{"compound": "reaction Rh(EtCp)(chd)(g) + 9/2 CH3CH(CH3)OH(g) → Rh(s) + 9/2 CH3C(CH3)O(g) + 13/2 C2H4(g)", "system": "chd: 1,3-cyclohexadiene", "method": "RPBE//rev-vdW-DF2", "remark": "this method missed its lab check, putting depositions too far uphill", "electronic energy of reaction [eV]": 2.96, "free energy of reaction, ΔGr, at 200 °C and a partial pressure of 1 bar for each gas [eV]": -2.57, "free energy of reaction, ΔGr, at 300 °C and a partial pressure of 1 bar for each gas [eV]": -3.58, "free energy of reaction, ΔGr, at 400 °C and a partial pressure of 1 bar for each gas [eV]": -4.59}
{"compound": "reaction MoCp(CO)2(NO)(g) + 1/6 (CH3)3CNH2(g) → Mo(s) + 1/6 CH3C(CH2)CH3(g) + 11/8 CH2CHCCH(g) + 3/2 CO2(g) + 7/12 N2(g)", "method": "optB88-vdW//rev-vdW-DF2", "remark": "this method missed its lab check, putting depositions too far uphill", "electronic energy of reaction [eV]": 1.75, "free energy of reaction, ΔGr, at 200 °C and a partial pressure of 1 bar for each gas [eV]": -0.27, "free energy of reaction, ΔGr, at 300 °C and a partial pressure of 1 bar for each gas [eV]": -0.66, "free energy of reaction, ΔGr, at 400 °C and a partial pressure of 1 bar for each gas [eV]": -1.05}